First-principles data

Calculations on gas-phase SiF⁺ production via e⁻ + SiF(OH) → SiF⁺ + OH + 2e⁻ with r²SCAN-D4//ωB97X-D3(BJ) (remark: not checked against measurements) yield a thermochemical threshold at 0 K of 12.92 eV. With RPBE on rescaled rev-vdW-DF2 geometries, we obtain for I in place of one Ru atom 2.1 Å below the Al/Ru-terminated RuAl(110) surface (remark: the same calculation in rev-vdW-DF2 missed its lab check on pure metals) a formation energy of substitutional I on the Ru site relative to HI(g) − 1/2 H2(g) and Ru(s) of 3.72 eV and a segregation energy relative to the equivalent site 4.2 Å below the surface (negative if this site is favored) of -0.62 eV. Calculations on an O atom (bonded to 4 Zn; 3.48 Å from the defect) at interstitial H (charge +1; as a hydroxyl; nearest metals Zn at 2.4 Å, Zn at 2.4 Å, Zn at 2.5 Å, Zn at 2.9 Å and Zn at 2.9 Å) in amorphous In-Zn-O with In:Zn = 1:3 with r2SCAN (remark: not checked against measurements; a learned potential made the glass; without the cell's charged background, about 0.2 eV higher per unit of positive charge; with the core hole its sign may differ) yield an initial-state chemical shift of the O 1s binding energy from its mean in the defect-free film of 0.16 eV and an initial-state O 1s core-level shift (CLS) from the same atom's binding energy in the pristine structure of 0.06 eV. With r2SCAN, we obtain for a Ga atom (bonded to 5 O; 3.44 Å from the defect) at interstitial H (charge +1; as a hydroxyl; nearest metals Ga at 2.5 Å, Ga at 2.6 Å, In at 2.7 Å, In at 2.8 Å and In at 2.9 Å) in amorphous In-Ga oxide (In:Ga = 2:1) (remark: not checked against measurements; a learned potential made the glass; without the cell's charged background, about 0.2 eV higher per unit of positive charge; with the core hole its sign may differ) an initial-state chemical shift of the Ga 1s binding energy from its mean in the defect-free film of -0.02 eV and an initial-state Ga 1s core-level shift (CLS) from the same atom's binding energy in the pristine structure of -0.01 eV. Calculations on solid In(C12H22N3)(Me)2 (C12H22N3 has SMILES CN(C)Cc1ccc(CNC(C)(C)C)[n-]1) (molecular crystal, space group P21/c, 4 formula units per primitive cell, hypothetical packing copied from the Al analogue) with PBE0-D4//rev-vdW-DF2 (remark: the same calculation in rev-vdW-DF2 missed its lab check on differences between like compounds; the real compound may be bridged, and far less volatile) yield a static sublimation energy without vibrational contributions of 112.8 kJ/mol, a sublimation enthalpy at 298 K, estimated as the static lattice energy magnitude minus 2RT of 107.9 kJ/mol and a change in D4 dispersion energy on sublimation (static, gas minus crystal) of 114.7 kJ/mol. With transition-state theory on rev-vdW-DF2//r²SCAN+rVV10 (no better than guessing on published processes), we obtain for the initial uptake of trichloro(cyclopentadienyl)hafnium after the inhibitor bis(dimethylamino)dimethylsilane (100 Pa; a layer with a one-molecule gap in each cell wherever it stays) on bare W(110) versus amorphous Si3N4 with 4.3 NH2 and 4.3 NH per nm² (precursor at 10 Pa) (remark: this method missed its lab check on sticking probabilities; first steps on ideal surfaces, not a film's selectivity; one patch of a glass that a learned potential made; the slab has a lower form; this approach missed its lab check on selectivity; uptake on W(110) may be too high) an orders of magnitude by which uptake on W(110) is faster than on Si3N4 at 150 °C of 2.1, an orders of magnitude by which uptake on W(110) is faster than on Si3N4 at 250 °C of 3.0 and an orders of magnitude by which uptake on W(110) is faster than on Si3N4 at 350 °C of 3.7. Calculations on the reaction H* + H* → H2(g) (recombinative desorption) at two neighbouring top atoms (C-H and C-H) on 4H-SiC (000-1) surface with all dangling bonds capped by H (in-plane supercell area 0.98 nm²) with RPBE//r²SCAN+rVV10 (remark: r2SCAN+rVV10 missed its lab check on barriers; a spin crossing wasn't calculated) yield an E_a of 4.35 eV. With PBE0-D3(BJ)/SMD//B3LYP-D4 with no outer waters, we obtain for the aqueous conversion of [Zn(NO3)(OH)(H2O)3] (distorted octahedral, singlet, ligand bound by 2 O) to [Zn(NO3)(OH)(H2O)4] (octahedral, singlet, ligand bound by 1 O) (balanced by liquid water; ligand, in any protonation state: nitrate) (remark: not checked against measurements) a ΔG° at 25 °C of 8.9 kJ/mol. With r²SCAN ΔSCF on r²SCAN+rVV10 geometries, we obtain for a Cl atom (bonded to 3 Rh of the surface; one of 4 alike) of reacted GeCl4 (split into Ge (on Rh) and 4 × Cl (on Rh)) on clean Rh(111) (adsorption density 1.01 nm⁻²) (remark: its lab check passed, but had no case like this; other products may be lower) a Cl 2p3/2 core-level binding energy (CLBE, Fermi-level reference, aligned to one measured peak) of 198.59 eV. With ωB97X-D3(BJ), we obtain for gaseous SiH2(NH2)2 (name: diaminosilane) a zero point energy (ZPE) of 1.892 eV. Calculations on an O atom (bonded to 1 In and 2 Ga; 2.46 Å from the defect) at interstitial H (charge -1; as a hydroxyl; nearest metals Ga at 2.5 Å, Ga at 2.6 Å, Ga at 2.9 Å, Ga at 3.0 Å and Zn at 3.2 Å) in amorphous multicomponent oxide with In, Ga and Zn cations in a mole ratio of 1:2:1 with HSE06 on r²SCAN geometries (remark: such values missed their lab check; a learned potential made the glass; metals trap two of the electrons, and in HSE06 such forms are almost never as stable as charge +1) yield a nuclear quadrupole coupling constant C_Q of ¹⁷O of 4.80 MHz. With r2SCAN, we obtain for a Ga atom (bonded to 4 O; 3.75 Å from the defect) at an O vacancy (charge 0; the missing O was bonded to 3 Ga; nearest metals Ga at 1.5 Å, Ga at 1.6 Å, Ga at 2.2 Å, Ga at 3.4 Å and Ga at 3.7 Å) in amorphous Ga-Zn-O with Ga:Zn = 5:1 (remark: such values missed their lab check; a learned potential made the glass) a ⁷¹Ga C_Q of 26.7 MHz and a η_Q of 0.39. With DD-PBE0 on HSE06 geometries, we obtain for a missing Y atom in bixbyite Y2O3 (charge -2, spin 1/2, on the Y site with 6 O at a mean 2.28 Å, about C1 symmetry, nucleus: Y with 6 O at 2.11 to 2.41 Å, 2.41 Å from the atom with the most spin) (remark: this charge is never the stable one; the isotropic part lacks core polarization) an A_iso(⁸⁹Y) of 5.14 MHz and an axial component b of the ⁸⁹Y hyperfine tensor (where A∥ = a + 2b) of -0.68 MHz. Calculations on the gas-phase reaction Al(C2H5)2(MeCp) → Al(C2H5)(MeCp) + C2H5 with r²SCAN+rVV10//PBE0-D3(BJ) (remark: not checked against measurements) yield a 298 K enthalpy of reaction of 268.2 kJ/mol. With rev-vdW-DF2, we obtain for Al(CH3CH(CH2)CH3)2(acac) adsorbed on Al/Ir-terminated IrAl(110) (acac: acetylacetonate) (remark: this method missed its lab check on binding energies) a Gibbs free energy change on adsorption (harmonic) at 200 °C and 10 Pa of -0.26 eV, a Gibbs free energy change on adsorption (harmonic) at 300 °C and 10 Pa of 0.10 eV and a Gibbs free energy change on adsorption (harmonic) at 400 °C and 10 Pa of 0.47 eV. With rev-vdW-DF2, we obtain for the elementary step CH3C(CH)C(CH2)CH3* + * → CH3C(C)C(CH2)CH3* + H* on Ru(10-15) (remark: not checked against measurements) a Δ_rE for separately adsorbed species of -0.78 eV. With B2GP-PLYP-D3(BJ)//ωB97X-D3(BJ), we obtain for the gas-phase dissociative electron attachment e⁻ + SiMe2Cl2 → SiMeCl2⁻ + CH3 (remark: not checked against measurements) a thermochemical threshold at 0 K of 1.78 eV. Calculations on a Si interstitial in α-quartz SiO2 in P3221, No. 154 (charge +3, spin 1/2, about C1 symmetry, nucleus: Si with 3 O at 1.58 to 1.78 Å and 1 Si at 2.61 Å, part of the defect and with the most spin) with PBEsol on HSE06 geometries (remark: this charge is never the stable one; the isotropic part lacks core polarization) yield an A_iso(²⁹Si) of -1812 MHz and an axial spin-dipolar term b of the ²⁹Si A-tensor (A∥ = a_iso + 2b) of -49.0 MHz. Calculations on the gas-phase reaction Hdmpd → CH3C(CH3)CHCCH2 + CH3 (Hdmpd: 2,4-dimethyl-1,3-pentadiene, dmpd: 2,4-dimethylpentadienyl) with r²SCAN+rVV10//PBE0-D3(BJ) yield a 298 K enthalpy of reaction of 320.7 kJ/mol. Calculations on Zn/Hf co-substituted wurtzite GaN with cation-site fractions of 25% Zn and 25% Hf (no applied stress, one SQS realization with cell contents Ga24Zn12Hf12N48) with HSE06 (remark: this method missed its lab check) yield a computed band gap (counting any defect levels) of 2.52 eV. Calculations on an In atom (bonded to 6 O at 2.10 to 2.41 Å) in amorphous multicomponent oxide with In, Ga and Zn cations in a mole ratio of 10:1:1 (quenched structure 3, no defects) with LAK on r²SCAN geometries (remark: such values missed their lab check, which had only other elements; a learned potential made the glass) yield a quadrupole coupling constant C_Q of ¹¹⁵In of 233 MHz. With r2SCAN, we obtain for an O vacancy with added 2 H near the interface of amorphous SiO2 on amorphous InGaZnO4 (model 2) (1.7 Å into the amorphous SiO2 from interface 1) (remark: one site in one model; the passivant doesn't stay bonded at the defect; its depth differs with its charge; this method missed its lab check) an O-H bond distance, charge state +4 of 1.017 Å, a harmonic O-H stretch wavenumber, charge state +4 of 2715 cm⁻¹ and a harmonic vibrational frequency of the O-D stretch, charge +4 of 1977 cm⁻¹. Calculations on silicon on the Ni sublattice at the Σ3 (112)[1-10] symmetric tilt grain boundary in NiAl with the CsCl structure (solute coverage of 4.98 nm⁻²) with r²SCAN + Landauer transport (remark: this method missed its lab check on pure metals' clean boundaries; the solute changed the boundary's structure; may not be converged) yield an impurity-induced excess boundary resistance (resistance × area) of 0.527 fΩ m², an areal resistance of 0.817 fΩ m², a R̄ of 46.1 % and a G/A (Landauer) of 0.5644 ×10¹⁵ S/m². Calculations on the reaction C6H17N2Si* + H2 → SiMe2(NMe2)2 + H* at a full inhibitor layer of bis(dimethylamino)dimethylsilane (bound by SiMe2(NMe2)2 → SiC6H17N2* + ½ H2; 0.7 per nm²) on clean Co(0001) (in-plane cell area 1.47 nm²) with RPBE//r²SCAN+rVV10 (remark: r2SCAN+rVV10 missed its lab check on layers' densities and losses) yield a reaction energy from the separated reactants to the adsorbed products of -0.87 eV, a reaction energy to the fully separated products, referenced to the separated reactants of -1.85 eV and an energy cost of desorbing the volatile by-product of -0.98 eV.